Computed values

LAK with a full core hole on r2SCAN geometries run on a-GaZnO (Ga:Zn = 2:1), O atom (neighbours Ga at 1.81 Å (which has 4 O), Ga at 1.84 Å (5 O), Zn at 2.06 Å (4 O)), defect-free, quenched sample 8, 1 eV broadening, energy scale calibrated to ZnO's measured peak (remark: such values missed their lab check; a learned potential made the glass) finished: onset of the O K-edge absorption (where the cross-section reaches 0.25 Mb) = 532.61 eV, centroid of the O K-edge absorption (over 528 to 548 eV) = 538.70 eV, peak energy of the O K-edge absorption (1st of 2 peaks) = 535.2 eV, peak energy of the O K-edge absorption (2nd of 2 peaks) = 536.7 eV
DFT-r2SCAN run on amorphous Ga-Zn oxide (Ga:Zn = 1:5), O atom (neighbours Ga at 1.91 Å (which has 3 O), Zn at 1.92 Å (3 O), Zn at 2.04 Å (4 O), Zn at 2.33 Å (5 O); 3.12 Å from the defect) at an O vacancy holding one H (charge 0; as H on metal; the missing O was bonded to 1 Ga and 2 Zn; nearest metals Ga at 1.8 Å, Zn at 1.9 Å, Zn at 1.9 Å, Zn at 3.2 Å and Zn at 3.3 Å) (remark: a learned potential made the glass; it may ionize in a larger cell; this form is never the stable one in HSE06) finished: net s spin on the atom (in its PAW sphere) = 0.010 electrons, net p spin on the atom (in its PAW sphere) = 0.058 electrons
r2SCAN+rVV10 run on H/c-TaN(100) (single adatom, clean distorted surface) (remark: this method missed its lab check on barriers; the program warned about an electronic state; the slab's magnetism may be an artefact; a soft, vacancy-free slab, unlike the real crystal) finished: hopping diffusion barrier in the second easiest direction = 0.773 eV
r2SCAN+rVV10//rev-vdW-DF2 run on dissociation of adsorbed HCOOH into adsorbed HCO and OH on Ru(0001) with 1.3 cyclopentadienyl (Cp) per nm² already adsorbed, 1.59 nm² cell (remark: the same calculation in rev-vdW-DF2 missed its lab check on clean surfaces' barriers; an adsorbed state may be short-lived) finished: reverse activation barrier from the separately adsorbed products = 0.81 eV
DFT-PBEsol run on Ta at the Σ13 (320)[001] symmetric tilt grain boundary in fcc Cu, one solute atom per 0.69 nm² (remark: only its sign in r2SCAN was checked against measurements) finished: Rice-Wang change in the work of separation per solute atom (negative if embrittling) (solute left where the cleavage finds it) = 1.58 eV
PBEsol ΔSCF on r2SCAN+rVV10 geometries run on CH3-terminated amorphous SiO2 (4.1 Si-CH3 nm⁻²), C atom (in a molecule with no bond to the surface; bonded to H, 2 C and Hf; one of 8 alike) of intact adsorbed Hf(MeCp)2Me(OMe), coverage 0.69 per nm² (remark: not checked against measurements; one small patch, and a learned potential made the glass) finished: core-level C 1s binding-energy shift (relative to C bonded to H, 2 C and Hf in gaseous Hf(MeCp)2Me(OMe), a mean over 8 such atoms) = -0.87 eV
transition-state theory on HSE06-D3(BJ)//r2SCAN+rVV10 run on Si(111), with one H on each top Si atom, etch step (*Si)3Si(CH3) + H2O(g) → (*Si)2Si(CH3)(OH) + *SiH (H2O breaking the Si-Si back bond), 1.15 nm² cell (remark: r2SCAN+rVV10 missed its lab check on barriers) finished: log10 of the rate of crossing the barrier in s⁻¹ (from the gas at 1 Torr, per free site, 25 °C) = -32.1, log10 of the rate of crossing the barrier in s⁻¹ (from the gas at 1 Torr, per free site, 250 °C) = -17.5, log10 of the rate of crossing the barrier in s⁻¹ (from the gas at 1 Torr, per free site, 600 °C) = -9.6, log10 of the rate constant of crossing the barrier in s⁻¹ (from the adsorbed state, 25 °C) = -26.3
r2SCAN + transition-state theory run on H at an interstitial site in low-density amorphous InGaZnO4, ρ = 5.53 g cm⁻³, 168-atom sample no. 8 (remark: a learned potential made the glass; not checked against measurements) finished: ratio of the proton's diffusivity to the deuteron's (at 100 °C) = 3.0
optB88-vdW//rev-vdW-DF2 run on SiH4* + I* → SiH3* + HI* over the Mo/Si-terminated (110) face of tetragonal MoSi2 (remark: not checked against measurements) finished: reaction energy (each species adsorbed separately) = 1.21 eV
G0W0@ωB97X-D3(BJ)//ωB97X-D3(BJ) run on gaseous Ta(O)H, name: hydridooxotantalum (remark: not checked against measurements; a ground state's spin is unsure) finished: binding energy of occupied level 1 (counted from the highest, with levels of like energy grouped) = 7.8 eV, binding energy of occupied level 2 (counted from the highest, with levels of like energy grouped) = 8.1 eV, binding energy of occupied level 3 (counted from the highest, with levels of like energy grouped) = 11.1 eV, binding energy of occupied level 4 (counted from the highest, with levels of like energy grouped) = 11.5 eV, binding energy of occupied level 5 (counted from the highest, with levels of like energy grouped) = 12.2 eV, binding energy of occupied level 6 (counted from the highest, with levels of like energy grouped) = 12.4 eV
RPBE on rescaled r2SCAN geometries run on Pd2Si (space group P-62m), C bound to the Pd vacancy, the lowest of the inequivalent Pd sites, C next to 2 Si and 2 Pd (remark: not checked against measurements) finished: binding energy of interstitial C to the vacancy (positive if they attract, without zero-point energy) = 0.23 eV, binding energy of interstitial C to the vacancy (positive if they attract, with zero-point energy from r2SCAN) = 0.23 eV
r2SCAN on r2SCAN+rVV10 geometries run on amorphous HfO2 surface with OH at an areal density of 6.7 nm⁻², intact adsorbed GaCl3, coverage 0.84 per nm² (remark: one small patch, and a learned potential made the glass; a bond of the surface opens) finished: shift of the vacuum level by the adsorbate (relative to the adsorbate-free surface) = 0.66 eV
r2SCAN+rVV10 run on MFM capacitor at V = 0 (film: Pca21 Hf0.5Zr0.5O2 (001), both electrodes: TiN (111) with Ti termination), 8 cation planes thick, ordered alloy, rock-salt TiN strained to fit the film, abrupt single-domain model, polarization counted from cubic fluorite, polarized from bottom to top, with one added H atom between cation planes 3 and 4 from the bottom, one per 79 Å², neutral cell, planes counted from the interface that the polarization points away from (remark: not checked against measurements; the film became distorted at an interface) finished: defect-induced band shift relative to the Fermi level in cation plane 1 = -0.05 eV, defect-induced band shift relative to the Fermi level in cation plane 2 = -0.23 eV, defect-induced band shift relative to the Fermi level in cation plane 3 = -0.34 eV, defect-induced band shift relative to the Fermi level in cation plane 4 = -0.34 eV, defect-induced band shift relative to the Fermi level in cation plane 5 = -0.26 eV, defect-induced band shift relative to the Fermi level in cation plane 6 = -0.13 eV
DFT-HSE06 run on 2H-AlN, titanium atom occupying an aluminum lattice site adjacent to a scandium atom occupying an aluminum lattice site, charge 0, spin 1/2, about Cs symmetry finished: net spin on all the Al atoms = 0.04 electrons, net spin on all the N atoms = 0.09 electrons, net spin on all the Sc atoms = 0.03 electrons, net spin on all the Ti atoms = 0.83 electrons
RPBE run on Zr adatom on Ir(111) (remark: the same calculation in r2SCAN+rVV10 missed its lab check on barriers) finished: hopping diffusion barrier in the easiest direction = 0.379 eV
HISS run on O vacancy decorated with 2 F atoms near the amorphous HfO2/amorphous InGaZnO4 interface, 5.7 Å into the amorphous HfO2 from interface 1 (remark: one site in one model; a lower structure may be missing; includes a wider rearrangement of the stack; not checked against measurements) finished: binding energy (positive if bound) relative to 2 free F atoms (charge +2 before and after) = 5.97 eV, binding energy (positive if bound) relative to 2 free F atoms (Fermi level at the VBM of amorphous InGaZnO4) = 5.97 eV
r2SCAN on HSE06 geometries run on ZrSiO4 (space group I41/amd), N on O's site, charge +3, spin 1, about C1 symmetry, nucleus: O with 1 N at 1.29 Å, 1 Si at 1.77 Å and 1 Zr at 2.71 Å, 1.29 Å from the atom with the most spin (remark: this charge is never the stable one; a lower, rearranged state exists; in a test radical the isotropic part was over 25% off the all-electron value) finished: isotropic ¹⁷O hyperfine coupling a = -27.7 MHz, axial ¹⁷O hyperfine coupling b (A∥ = a + 2b) = 13.8 MHz
r2SCAN+rVV10 run on W(CO)6 on amorphous Al2O3 (7.2 F per nm²), coverage 0.90 per nm², intact (remark: not checked against measurements; one small patch, and a learned potential made the glass; the surface is metastable, as it has a lower form) finished: adsorption energy (negative if bound) = -0.97 eV
harmonic transition-state theory on r2SCAN+rVV10//rev-vdW-DF2 run on elementary step HF(ads) + O(ads) → OH(ads) + F(ads) on Rh(100) (remark: the same calculation in rev-vdW-DF2 missed its lab check on barriers; a lower minimum than the products' lies just after the saddle; the saddle is mainly another motion than the bond's breaking) finished: log10 of the backward rate constant in s⁻¹ (300 °C, per site at unit coverages) = 8.2
ωB97M-V//r2SCAN+rVV10 run on AlMe2(OiPr) adsorbed on hydroxylated bixbyite In2O3(111), with 3.4 bridging OH per nm², coverage 0.56 per nm², intact (remark: not checked against measurements; counts from the monomer, though the vapour can be largely dimers) finished: adsorption energy (negative if bound) = -3.11 eV
PW6B95-D3(BJ)//ωB97X-D3(BJ) run on gas-phase ligand exchange between WO2Cl2 and BBr3 to form WO2BrCl and BBr2Cl (remark: not checked against measurements) finished: transition-state enthalpy at 298 K (relative to the separated reactants, singlet path, step 2 of 2) = 20.1 kJ/mol
r2SCAN+rVV10 run on one F atom interacting with a free-standing 1H-MoS2 monolayer containing one V_S on its top face, where it lands from above finished: calculated gap between the filled and empty levels at Γ (in a periodic sheet of 80 atoms) = 0.75 eV
DFT-r2SCAN run on a-InGaO (In:Ga = 1:2), O atom (bonded to 3 Ga; 1.68 Å from the defect) at an O vacancy with one H 3.4 Å away (charge +1; as H on metal; the missing O was bonded to 1 In and 3 Ga; the metals nearest to the vacant site are Ga at 1.8 Å, Ga at 2.0 Å, Ga at 2.2 Å, In at 2.7 Å and Ga at 3.3 Å) (remark: not checked against measurements; a learned potential made the glass; without the cell's charged background, about 0.2 eV higher per unit of positive charge; with the core hole its sign may differ) finished: initial-state O 1s binding-energy shift (relative to its element's mean in the defect-free film) = 0.14 eV, initial-state O 1s binding-energy shift (relative to the same atom without the defect) = -0.15 eV
DFT-r2SCAN run on amorphous indium gallium zinc oxide with an atomic ratio of In:Ga:Zn = 2:1:1, In atom (bonded to 6 O; 3.70 Å from the defect) at interstitial H (charge -1; as H on metal; nearest metals In at 1.8 Å, In at 2.7 Å, Zn at 2.8 Å, Zn at 2.9 Å and Zn at 3.5 Å) (remark: not checked against measurements; a learned potential made the glass; usually not the lowest form at this charge; without the cell's charged background, about 0.2 eV higher per unit of positive charge; with the core hole its sign may differ) finished: initial-state In 1s binding-energy shift (relative to its element's mean in the defect-free film) = 0.15 eV, initial-state In 1s binding-energy shift (relative to the same atom without the defect) = 0.14 eV